Simulation summary

Task: estimate the GGA-PBEsol result for the (001) surface of RuNiGeSi (P21, no. 4) (t_film = 9.3 Å).
Answer: DOS near EF (about ±0.2 eV) 0.600 states/eV per atom

Q: What does LDA give for the (100) surface of FeB-type titanium monosilicide (Pnma, no. 62) (t_film = 16.1 Å) (remark: doubtful: it includes the strain energy of another functional's geometry)?
A: The surface energy γ is 2.70 J/m².